crystal & case & functional & remark & atomic spin population (Voronoi partitioning) [electrons] \\
\hline
Si-I & complex of carbon at an interstitial site and a substitutional antimony impurity (C_i–Sb_Si), charge +2, spin 1/2, about Cs symmetry, nucleus: Si with 4 Si at 2.33 to 2.36 Å, 3.36 Å from the atom with the most spin, mean of 2 alike & PBEsol on HSE06 geometries & another electronic state than HSE06's & 0.018 \\